Simulation summary

We ran transition-state theory on PBEsol with r²SCAN+rVV10's prefactor on a single W adatom on the Ta(110) surface alloy with 25 at.% Zr in the outermost layer (remark: not checked against measurements; the added element's arrangement is assumed) and found that its single-path hopping rate in the most favourable direction at 25 °C is 2.3e-15 s⁻¹, its single-path hopping rate in the most favourable direction at 100 °C is 6.6e-10 s⁻¹, its single-path hopping rate in the most favourable direction at 250 °C is 0.0011 s⁻¹ and its single-path hopping rate in the most favourable direction at 400 °C is 3.0 s⁻¹. When a single Ir adatom on Al(111) under 3% of biaxial tension is calculated with transition-state theory on r²SCAN+rVV10 (remark: not checked against measurements; the adatom is metastable, as it's lower once it enters or rearranges the surface; it's partly embedded in the top layer; the prefactor is assumed, and may be tenfold off), the single-path hopping rate in the most favourable direction at 25 °C is 2500 s⁻¹, the single-path hopping rate in the most favourable direction at 100 °C is 240000 s⁻¹, the single-path hopping rate in the most favourable direction at 250 °C is 4.8e+07 s⁻¹ and the single-path hopping rate in the most favourable direction at 400 °C is 9.6e+08 s⁻¹. We ran transition-state theory on PBEsol with r²SCAN+rVV10's prefactor on a single W adatom on Cu(100) with Al in a quarter of its top layer (remark: not checked against measurements; the adatom is metastable, as it's lower once it enters or rearranges the surface; functionals disagree on its spin; the added element's arrangement is assumed) and found that its single-path hopping rate in the most favourable direction at 250 °C is 1000 s⁻¹. We ran transition-state theory on PBEsol with r²SCAN+rVV10's prefactor on a Ta adatom on Ir(100) (remark: the same calculation in r2SCAN+rVV10 missed its lab check on barriers) and found that its single-path hopping rate in the most favourable direction at 25 °C is 1.1e-14 s⁻¹, its single-path hopping rate in the most favourable direction at 100 °C is 2.2e-09 s⁻¹, its single-path hopping rate in the most favourable direction at 250 °C is 0.0023 s⁻¹ and its single-path hopping rate in the most favourable direction at 400 °C is 5.0 s⁻¹. When a single Co adatom on the Ru(0001) surface alloy with 25 at.% Cu in the outermost layer is calculated with transition-state theory on r²SCAN+rVV10 (remark: not checked against measurements; the slab's magnetism may be an artefact; the added element's arrangement is assumed), the single-path hopping rate in the most favourable direction at 25 °C is 320000 s⁻¹, the single-path hopping rate in the most favourable direction at 100 °C is 8.1e+06 s⁻¹, the single-path hopping rate in the most favourable direction at 250 °C is 3.2e+08 s⁻¹ and the single-path hopping rate in the most favourable direction at 400 °C is 2.4e+09 s⁻¹. We ran transition-state theory on RPBE with r²SCAN+rVV10's prefactor on a Na adatom on W(100) (remark: the same calculation in r2SCAN+rVV10 missed its lab check on barriers) and found that its single-path hopping rate in the most favourable direction at 25 °C is 9.2e+09 s⁻¹, its single-path hopping rate in the most favourable direction at 100 °C is 2.7e+10 s⁻¹ and its single-path hopping rate in the most favourable direction at 250 °C is 8.9e+10 s⁻¹. We ran transition-state theory on rev-vdW-DF2 with r²SCAN+rVV10's prefactor on Pb/AlN(10-10) (single adatom, bare surface) (remark: the same calculation in r2SCAN+rVV10 missed its lab check on barriers; assumes that the spin changes freely along the path) and found that its single-path hopping rate in the most favourable direction at 25 °C is 5.1e+08 s⁻¹, its single-path hopping rate in the most favourable direction at 100 °C is 2.7e+09 s⁻¹, its single-path hopping rate in the most favourable direction at 250 °C is 1.8e+10 s⁻¹ and its single-path hopping rate in the most favourable direction at 400 °C is 5.1e+10 s⁻¹. We ran transition-state theory on r²SCAN+rVV10 on a single In adatom on bare α-quartz SiO2(0001), closed by siloxane bridges (remark: this method missed its lab check on barriers; the search for paths was incomplete; a saddle lies slightly off the traced path; the prefactor is assumed, and may be tenfold off; only a scale, as the barrier is under 3 kT) and found that its single-path hopping rate in the most favourable direction at 25 °C is 4.1e+11 s⁻¹, its single-path hopping rate in the most favourable direction at 100 °C is 8.8e+11 s⁻¹, its single-path hopping rate in the most favourable direction at 250 °C is 2.3e+12 s⁻¹ and its single-path hopping rate in the most favourable direction at 400 °C is 4.2e+12 s⁻¹. When a single W atom adsorbed on the Rh(111) surface at a biaxial tensile strain of 3% is calculated with transition-state theory on PBEsol (remark: not checked against measurements), the single-path hopping rate in the most favourable direction at 25 °C is 28000 s⁻¹, the single-path hopping rate in the most favourable direction at 100 °C is 1.1e+06 s⁻¹, the single-path hopping rate in the most favourable direction at 250 °C is 7.7e+07 s⁻¹ and the single-path hopping rate in the most favourable direction at 400 °C is 8e+08 s⁻¹. We ran transition-state theory on PBEsol with r²SCAN+rVV10's prefactor on an adsorbed Ru monomer on compressively strained Au(111) (1.5%, biaxial) (remark: not checked against measurements) and found that its single-path hopping rate in the most favourable direction at 25 °C is 8.4e+10 s⁻¹.